Computed values

4H-SiC (space group P6₃mc) with 0.781% of the C atoms replaced by Sb (3.8×10²⁰ cm⁻³), periodically repeated neutral dopants, h site coordinated by 4 Si, r2SCAN lattice constants of the pristine host, site symmetry 3m, no SOC; LAK on r²SCAN geometries (remark: not checked against measurements; another form is close in energy, and other methods may prefer it; its carriers are neither clearly free nor bound; the valence band edge is ill-defined); calculated center of gravity of the in-gap impurity band relative to the valence-band maximum 0.23 eV; calculated energy of the in-gap impurity band bottom with respect to the valence band edge 0.07 eV; calculated in-gap impurity band maximum above the valence band edge 0.33 eV; electron filling of the in-gap dopant band 100 %; percentage antimony character of the dopant-induced band in the gap 27 %; weight of the in-gap impurity band on the neighbors of Sb 10 %
Co in place of one Ru atom 2.3 Å below the Ru(10-11) surface; RPBE on rescaled rev-vdW-DF2 geometries (remark: the same calculation in rev-vdW-DF2 missed its lab check on pure metals; its moment differs between functionals, so its structure may too; a lower magnetic state may have been missed; reference state: a lower magnetic state may have been missed); impurity segregation energy, E(this site) − E(same site type 4.4 Å deep) 0.07 eV
α-cristobalite SiO₂(101) surface with 4.9 single silanols/nm², etch step (*O)2GeF2 + HF(g) + H2O(g) → (*O)GeF3 + *OH + H2O(g) (HF breaking the Ge-O back bond, with H2O as the proton's relay; once the site has reacted with 1 HF; Ge in place of the reacting Si atom), 1.63 nm² surface cell; r²SCAN+rVV10; change in perpendicular dipole moment per cell from the starting surface to the end of the step (positive towards the vacuum, any evolved gas removed) 0.19 e Å
5-atom platinum nucleus on the clean RuO₂(110) surface, lowest-lying isomer found, unreacted with the support; DFT-PBEsol (remark: the same calculation in r2SCAN+rVV10 missed its lab check; the slab's magnetism may be an artefact); energy gain per atom on clustering of isolated adatoms (positive if clustering is favorable) 1.48 eV; energy to remove one atom from the cluster as an isolated adatom 2.30 eV; E_f/atom, referenced to the bulk metal 1.26 eV; E_3 + E_2 − EN (adsorbed clusters, N the total number of atoms) 2.71 eV
AlN (aluminium nitride) (P6₃mc), N interstitial at the a+c mixed threading dislocation core, b = 1/3⟨11-23⟩, line direction [0001], slip plane (11̄00), lowest-energy core found, one defect every 10.0 Å along the line; HSE06 on r²SCAN geometries (remark: the same calculation in r2SCAN missed its lab check in Si; the core shifts or is rebuilt, so it depends on the defects' spacing; may not be converged with the cell's size); Eb to the dislocation (Eb > 0 attractive), EF − E_VBM = 1.35 eV 4.09 eV; Eb to the dislocation (Eb > 0 attractive), EF − E_VBM = 4.15 eV 5.24 eV
non-crystalline In-Zn oxide of metal composition In:Zn = 1:3, Zn atom (neighbours O at 1.80, 1.86 and 2.05 Å; nearest metal Zn at 3.01 Å; 2.32 Å from the defect) at an O vacancy (charge +2; the missing O was bonded to 1 In and 3 Zn; nearest metals Zn at 2.3 Å, Zn at 2.3 Å, Zn at 2.5 Å, In at 2.5 Å and Zn at 3.1 Å); DFT (r2SCAN) (remark: such values missed their lab check; a learned potential made the glass; includes a lasting rearrangement of the glass; the sign means little, as η is near 1); ⁶⁷Zn quadrupole coupling constant (C_Q) 49.6 MHz; asymmetry parameter of the nuclear quadrupole interaction 0.93
monoclinic hafnium(IV) oxide, technetium incorporated on the hafnium sublattice, charge +1, spin 1, about C1 symmetry, nucleus: O with 1 Tc at 2.08 Å and 3 Hf at 2.19 to 2.29 Å, 2.08 Å from the atom with the most spin; hybrid DFT (HSE06); isotropic ¹⁷O HFCC -2.02 MHz; ¹⁷O dipolar hyperfine coupling T (A∥ = a_iso + 2T) 3.25 MHz; eQV_zz/h at the ¹⁷O nucleus -3.93 MHz; nuclear quadrupole coupling asymmetry η 0.31; atomic spin population (Voronoi partitioning) 0.049 electrons; integrated p spin density inside the atomic PAW sphere 0.024 electrons
alpha-gallium sesquioxide (R3̄c), cobalt incorporated on the gallium sublattice; DFT (r2SCAN); number of unpaired spins in charge state +2 2; number of unpaired spins in charge state +1 1; number of unpaired spins in charge state 0 0.0; number of unpaired spins in charge state -1 3; m_loc(Co), q = +2, PAW-sphere projection 1.25 μ_B; m_loc(Co), q = +1, PAW-sphere projection 0.92 μ_B
diamond cubic Si (Fd-3m), N on Si's site next to interstitial O, net spin 1 μB at charge 0 and 0 μB at charge -1; DD-r²SCAN (remark: such values missed their lab check); relaxation energy in charge state 0, from the equilibrium geometry of charge state -1 0.27 eV; HR factor, q = 0, starting at the q = -1 geometry 12; effective vibrational energy ħΩ of the charge 0 state along the 0/-1 configuration coordinate 23 meV; relaxation energy in charge state -1, from the equilibrium geometry of charge state 0 0.18 eV; HR factor, q = -1, starting at the q = 0 geometry 8.6; effective vibrational energy ħΩ of the charge -1 state along the 0/-1 configuration coordinate 21 meV
short-circuited IrO₂(100)/Hf₀.₅Zr₀.₅O₂(001)/IrO₂(100) capacitor with a polar Pca2_1 film and O-terminated electrodes, 8 cation planes thick, ordered alloy, rutile IrO2 strained to fit the film, abrupt single-domain model, polarization counted from cubic fluorite, with 1/2 O removed for each outermost cation at its top interface, polarized away from the top interface; LDA on r²SCAN+rVV10 geometries (remark: not checked against measurements); E⊥ in the film (normal to the film plane, negative if opposing P) -5.2 MV/cm
bare α-Al₂O₃ (0001) substrate, surface O atom (bonded to 2 Al, and to B of the adsorbate; 0.3 Å above the adsorbate-free surface's top heavy atom) beside the adsorbed product of the step BCl3 → BCl2* + Cl*, coverage 0.73 × 10¹⁴ cm⁻²; PBEsol ΔSCF on r²SCAN+rVV10 geometries (remark: its lab check passed, but had no case like this; the product may have lower forms); O 1s binding energy (referenced to the vacuum level of the adsorbate-free surface, calibrated to one measured line) 538.61 eV; ΔEB(O 1s) relative to the substrate line 3.15 eV
amorphous SiO₂ capped with amorphous Al₂O₃, Al atom (bonded to 1 H at 1.65 Å and 3 O at 1.71 to 1.74 Å; bonded to the added H; 2.3 Å into the amorphous Al2O3 from the interface) at an O vacancy with added 2 H (charge +2; 3.0 Å into the amorphous Al2O3 from the interface) in a stack; hybrid DFT (HSE06) (remark: one small model of the interface); ground-state Al partial charge from intrinsic atomic orbitals 1.25 e
near-interface Si vacancy at pseudomorphic Ge on Si(001), 4.8 Å from interface 1 into the Si, bonded to 4 Si atoms; TASK (remark: one site in one model; one charge is only metastable; the same calculation in HSE06 missed its lab check); 0/-1 trap level above the germanium valence band edge -0.29 eV; -1/-2 trap level above the germanium valence band edge -0.27 eV
rutile titanium(IV) oxide (P4₂/mnm), chromium incorporated on the titanium sublattice, total magnetic moment 1 μB for q = +1 and 2 μB for q = 0; DD-r²SCAN + one-dimensional multiphonon theory with HSE06 coupling (remark: a lower electronic state was found; depends on the cell's size; other routes probably dominate; such values missed their lab check badly, and real capture can be far faster); σn(T = 300 K) for direct multiphonon capture of an electron at a defect of charge +1 5.3e-24 cm²
*HCHO → *HCO + *H on Rh(111) predosed with fluorine to 11.9 atoms nm⁻², surface cell area 1.01 nm²; r²SCAN+rVV10//rev-vdW-DF2 (remark: not checked against measurements; an adsorbed state may be short-lived; the slab's lower magnetic state isn't used); reaction energy with each species adsorbed separately 1.05 eV
cubic Y2O3 (Ia-3), Hf on Y's site next to interstitial O, charge -1, on the Y site with 6 O at 2.25 to 2.33 Å, atom: Y with 7 O at 2.24 to 2.46 Å, 2.3 Å from the defect; DFT (r2SCAN); ground-state partial charge on yttrium from Bader analysis 2.22 e; Y Bader charge variation ΔQ with respect to the perfect lattice 0.02 e
NiSi (nickel monosilicide) (Pnma), cobalt atoms randomly occupying nickel lattice sites, concentration 24% on the nickel sublattice, 12.0 per 100 sites overall, frozen ions, orientationally averaged; PBEsol + Kubo-Greenwood (remark: over 15% unsure, as the sampled cells differ); residual resistivity ρ0 26.9 uOhm cm; residual resistivity per unit defect concentration 2.2 μΩ cm per % of sites
fluorinated monoclinic ZrO2(-111), with 18.0 F per nm², reaction Zr* + 4 F* + 3 SiBr4(g) → Zr vacancy + ZrFBr3(g) + 3 SiFBr3(g) at a top Zr atom (originally bonded to 6 F; already out on the surface, 6.4 Å from its lattice site), in a rebuilt form of the surface, 1.33 nm² cell; ωB97M-V//r²SCAN+rVV10 (remark: r2SCAN+rVV10 missed its lab check on which materials etch; the surface has many rebuilt forms, and lower ones may exist; the surface is metastable, as it has a lower form); overall reaction energy per atom removed 1.57 eV
B1-phase Zn₀.₆₇Mg₀.₃₃O with Si occupying 2.08% of the cation sites and 2.08% of the cation sites vacant for charge compensation, cell and ions relaxed to zero stress, single Zn₃₀Mg₁₆SiO₄₈ SQS cell; r²SCAN+rVV10 (remark: not checked against measurements); a lattice parameter 4.226 Å
substitutionally Sb-doped Zn₂SnO₄ (P₄₁₂₂) (12.5% of Zn sites, 3.1×10²¹ cm⁻³), neutral dopant in a periodic supercell, site coordinated by 4 O, undoped r2SCAN lattice parameters, site symmetry 2, without SOC; HSE06 on r²SCAN geometries (remark: not checked against measurements; its carriers are neither clearly free nor bound); change in energy with doping of the lowest level arising from valence band edge splitting -0.245 eV; Bloch spectral weight of the lowest level of the split VBM 22 %; doping-induced shift of the second-lowest sublevel of the split valence band edge -0.188 eV; Bloch spectral weight of the second level of the split VBM in order of increasing energy 8 %; shift on doping of the third-lowest level of the split valence band edge 0.021 eV; SW of the third-lowest valence-band-edge sublevel 52 %
polar orthorhombic (Pca21) HfO2 with In on 6.25% of the cation sites and compensating vacancies on 1.56% of the O sites, clamped to the polar phase's (111) plane at -2% biaxial strain, in its own lowest orientation, one quasi-random Hf30In2O63 cell; DFT (LDA) (remark: not checked against measurements); relative energy with respect to the ferroelectric Pca2_1 film -0.2 meV per formula unit
Si₂N₂O (disilicon dinitride oxide) (Cmc2₁), boron–nitrogen defect pair (B_Si–N_O), charge +2, C1 symmetry, local vibrational mode: the highest of 2, shared by the defect's B and N; DFT (r2SCAN) (remark: the ground state's spin is unsure); mode kinetic energy fraction on the defect B 0.52; normalized kinetic energy distribution (KED) weight in the mode for a neighboring N atom 1.38 Å away from the defect's B 0.24; mode kinetic energy fraction on the defect N 0.12; fraction of the mode's kinetic energy on one N atom 1.28 Å from the defect N atom 0.07; normalized kinetic energy distribution (KED) weight in the mode for a neighboring N atom 1.46 Å away from the defect's B 0.02
MoSi₂ (moly disilicide) (I4/mmm), decohesion at a (001) layer of boron atoms substituting for silicon, C11b structure, B sheet of 2.44 nm⁻² or 1 per 4 primitive surface cells, uncharged cell, fracture plane between atomic layers spaced 1.33 Å, Si outermost on each face; DFT (r2SCAN); rigid decohesion energy at an opening of 0.25 Å 0.405 J/m2; rigid decohesion energy at an opening of 0.45 Å 1.044 J/m2; rigid decohesion energy at an opening of 0.57 Å 1.466 J/m2; rigid decohesion energy at an opening of 0.65 Å 1.749 J/m2; rigid decohesion energy at an opening of 0.9 Å 2.588 J/m2; rigid decohesion energy at an opening of 1.4 Å 3.828 J/m2
wurtzite GaN (P63mc), Li on Ga's site next to Sc on Ga's site, charge -1, spin 1/2, about C1 symmetry, nucleus: Ga with 4 N at 1.93 to 1.95 Å, 1.94 Å from the atom with the most spin, the lower in isotropic coupling's size of 2 such; PBEsol on HSE06 geometries; ⁶⁹Ga quadrupole coupling constant 11.6 MHz; atomic spin population (Voronoi partitioning) -0.002 electrons
pristine GaAs(110), etch step *GaCl2 + HCl(g) → *GaCl2-Cl + H (on 1 As), where Cl is shared with Ga (HCl splitting its H-Cl bond; once the site has reacted with 2 HCl), 1.35 nm² surface cell; transition-state theory on rev-vdW-DF2//r²SCAN+rVV10 (remark: not checked against measurements; the molecule first splits at other atoms); log10 of the reaction rate per free site in s⁻¹ from the gas phase at 1 Torr and 25 °C 3.5; log10 of the reaction rate per free site in s⁻¹ from the gas phase at 1 Torr and 250 °C 3.0; log10 of the reaction rate per free site in s⁻¹ from the gas phase at 1 Torr and 600 °C 3.0; log10 of the barrier-crossing rate constant in s⁻¹, from an intermediate, at 25 °C -2.6; log10 of the barrier-crossing rate constant in s⁻¹, from an intermediate, at 250 °C 4.1; log10 of the barrier-crossing rate constant in s⁻¹, from an intermediate, at 600 °C 7.6
gas-phase protolysis Rh(C2H4)2Cp + CH3C(O)OH → Rh(CH3C(O)O)(C2H4)2 + CpH; ωB97X-D3(BJ); reaction entropy ΔSr (298 K, 1 bar) 3.7 J/(mol K); zero-point energy difference (products minus reactants) -5.6 kJ mol⁻¹
Au (gold) (Fm3̄m), copper diffusion via vacancies, substituting for Au, as a complex with a vacant Au site; RPBE on r²SCAN geometries (remark: the same calculation in r2SCAN missed its lab check on differences between solutes); activation energy for diffusion including vacancy formation, thermal equilibrium vacancies 0.78 eV; activation energy of diffusion at a fixed vacancy concentration 0.49 eV
diffusion of the pair of substitutional C and a vacancy on Si sites along the Σ11 (113)[1-10] symmetric tilt grain boundary in fluorite CoSi2; DFT (r2SCAN) (remark: not checked against measurements); E_seg relative to the same defect in bulk CoSi₂ (negative = bound) -2.16 eV
uncovered (110) face of molybdenum, C atom (bonded to H, 2 C and Ru, and to Mo of the surface) of intact adsorbed (2,4-dimethylpentadienyl)(ethylcyclopentadienyl)ruthenium, coverage 0.89 × 10¹⁴ cm⁻²; r²SCAN+rVV10 (remark: partly dissociated, with a bond stretched by over 18%); C–H bond length 1.12 Å; shortest C–C bond 1.44 Å; max. C-C bond distance 1.45 Å; C–Ru bond length 2.24 Å; adsorbate–surface C–Mo bond length 2.45 Å; z − z(top heavy atom of the adsorbate-free surface) 2.5 Å
non-crystalline In–Ga–Zn oxide with [In]:[Ga]:[Zn] = 1:3:6, nearest metal to an H on metal at an O vacancy holding one H (charge -1; with two electrons trapped on metals); DFT (r2SCAN) (remark: such values missed their lab check; a learned potential made the glass; some sites may ionize in a larger cell; some sites include a lasting rearrangement of the glass; most sites are probably less stable than at charge +1); average magnitude of C_Q(⁶⁷Zn) over 16 such Zn sites 20.5 MHz; lowest absolute value of C_Q(⁶⁷Zn) across 16 Zn-occupied sites 8.8 MHz; highest absolute value of C_Q(⁶⁷Zn) across 16 Zn-occupied sites 43.5 MHz; 1σ width of the distribution of zinc-67 quadrupolar coupling (C_Q) magnitudes over 16 Zn sites 9.6 MHz
gas-phase ligand exchange PtH2(CH3)Cp + BH3 → PtH3Cp + BH2CH3; ωB97X-D3(BJ); r(Pt–C) of the reacting bond in the first reactant 2.06 Å; first-reactant Mayer bond order for the Pt–C bond that undergoes reaction 0.91; q(Pt) (Hirshfeld, reactant 1) 0.34 e; internuclear distance of the reacting B–H bond in the second reactant 1.20 Å; Mayer bond order of the second reactant's reacting boron–hydrogen bond 0.98; boron partial charge in reactant 2 (Hirshfeld scheme) 0.18 e
4H-carborundum, interstitial rhodium, 4H polytype, charge +3, atom: Si with 4 C at 1.76 to 2.01 Å and 1 Rh at 2.18 Å, 2.2 Å from the defect; HSE06 ΔSCF on r²SCAN geometries (remark: such values missed their lab check; the frozen core may make Si's shifts 10 to 20% too large); Si 2p XPS chemical shift vs. the equivalent site in the defect-free crystal 2.09 eV; Si 2p core-level binding energy shift relative to the average over Si sites in the perfect crystal 2.11 eV